FePtNi₂ (P2/m)
functional: EAM (force field)
G_Hill: 58.79 GPa
aggregate Young's modulus Y (VRH): 159.9 GPa
ν (Hill average): 0.360
aggregate compressional wave velocity VP: 4.512 km s⁻¹
polycrystalline transverse sound velocity: 2.112 km s⁻¹
Debye temperature from elastic constants: 312.7 K